Calculated properties

We ran TASK on r2SCAN geometries on lanthanum-doped cubic SrTiO3 (space group Pm-3m), 6.25% Sr-site substitution, 1.0×10²¹ cm⁻³ (neutral dopants arranged periodically, fixed undoped r2SCAN cell, without spin-orbit interaction) (remark: not checked against measurements; forms that distort the whole host were lower) and found that its mean energy of the La f level in the conduction band (above the valence band edge) is 5.45 eV, its bottom of the La f level in the conduction band (above the valence band edge) is 5.23 eV, its top of the La f level in the conduction band (above the valence band edge) is 5.56 eV, its filling of the La f level in the conduction band is 0.0 % and its share on La of the La f level in the conduction band is 82 %.